CuSe in C2/m / OFR2 / formation energy per atom: -0.12 eV atom⁻¹ [experiment: CuSe (α, P63/mmc): formation enthalpy -39.5 kJ/mol (298.15 K, direct synthesis calorimetry)]
CuPdPTe2 in Cmc21 / MACE-MPA-0 (machine-learned potential) / cell volume per atom: 22.6 Å^3/atom
Mg5Hg3S7Se in P3m1, -1% biaxial strain in the (0001) plane / GGA-PBEsol / average electron effective mass: 0.14 m₀
Cd5Hg3S8 in P3m1, P3m1 order with 38% unlike pairs / TPSSh / threshold energy for strong absorption (10 per micrometer): 2.658 eV / power reflection coefficient at 589 nm: 19.77 % / real refractive index (589 nm): 2.550 / imaginary part of the refractive index at 589 nm: 0.334 / real refractive index (193 nm): 2.263 / imaginary part of the refractive index at 193 nm: 1.145
CuPt4Ni3 in P4/mmm / r²SCAN / cell volume per atom: 13.2 Å^3/atom
YSc2Pd3 in P4/mmm, +1.6% biaxial strain in the (001) plane, other dimensions held / WC / density of electronic states g(E) within roughly 0.2 eV on either side of the Fermi level: 0.694 states/eV per atom
CdCN2 in R-3m, -2.4% biaxial strain in the (0001) plane, other dimensions held / GGA-PBEsol / calculated VBM–CBM gap: 2.25 eV
YLaO3 in Imma, +2% biaxial strain in the (100) plane / GGA-PBEsol / cell volume per atom: 15.5 Å^3/atom
NpSi in P21/m, +4.5% biaxial strain in the (100) plane, other dimensions held / MS-B86bl / magnetic moment: 0.00 μ_B/atom
Al4GaAsSb4 in Cm / HSE / calculated VBM–CBM gap: 1.43 eV
TiNiSi3 in Cmmm / BEEF-vdW / density of electronic states g(E) within roughly 0.2 eV on either side of the Fermi level: 0.296 states/eV per atom
SnFeMg in P4/nmm, spins up-up-down-down / PBEsol+SOC / magnetic moment: 0.00 μ_B/atom
AlTlPo2 in I4/mcm, +4.5% biaxial strain in the (001) plane, other dimensions held / r²SCAN / threshold energy for strong absorption (10 per micrometer): 1.733 eV / power reflection coefficient at 589 nm: 36.61 % / real refractive index (589 nm): 3.925 / imaginary part of the refractive index at 589 nm: 0.715 / real refractive index (193 nm): 1.174 / imaginary part of the refractive index at 193 nm: 2.143
AlCuZr in Imma, +3% uniaxial strain along [010] / PET-OMAD-S (machine-learned potential) / elastic strain energy: 7.420 meV atom⁻¹ / applied uniaxial stress (σ > 0 for tension): 4.932 GPa
HfCu2Te3 in Imm2 / GGA-PBEsol (remark: without LO-TO splitting) / highest-frequency Γ mode without LO–TO splitting: 194 1/cm
Sn2PbBaO6 in P4/mmm / MACE-MPA-0 (machine-learned potential) (remark: without LO-TO splitting) / highest-frequency Γ mode without LO–TO splitting: 664 1/cm